DFT results

With PBE, we obtain for tetragonal W2Al (P42/mnm, no. 136) (biaxial ε∥ = -0.5%, (110) plane) a lattice parameter along the a axis of 9.594 Å, a unit-cell parameter c of 4.989 Å, a ρ_calc of 14.27 g/cc, a mean nearest-neighbor separation of 2.561 Å, a shortest W nearest-neighbour distance of 2.480 Å and a maximum first-shell W–neighbour separation r_max of 3.174 Å.
Calculations on orthorhombic ordered In0.5Al0.5P0.75Sb0.25 (Amm2, no. 38) (Ima2 site ordering) with PBEsol yield a volume per atom of 24.8 Å³/atom.
Calculations on orthorhombic NaAsF4 (Cmcm, no. 63) with LDA (remark: doubtful: it includes the strain energy of another functional's geometry) yield a formation energy per atom of -2.47 eV atom⁻¹.
Calculations on cubic NaDyPd6O8 (Pm-3, no. 200) with PBEsol yield a formation energy per atom of -1.19 eV atom⁻¹.
With PBE, we obtain for hexagonal ScH3O3 (P63/m, no. 176) a theoretical E_gap of 4.45 eV.
Calculations on trigonal Pt2ZnSe3 (P-3m1, no. 164) with LDA yield a ρ_calc of 10.25 g/cc, a mean nearest-neighbor separation of 2.479 Å, a lattice parameter along the a axis of 7.304 Å, a unit-cell parameter c of 4.855 Å and a mean distance d_avg of the 6 nearest atoms from the Zn site of 2.733 Å.
With PBEsol, we obtain for tetragonal Pb2RuTaO6 (P4/mmm, no. 123) (+1% strain applied along the [001] axis) an average transverse strain of -0.201 %.
Calculations on AlF3 (Pm-3m) (+3% uniaxial strain along [001]) with SCAN yield a σ (uniaxial, tension positive) of 8.712 GPa.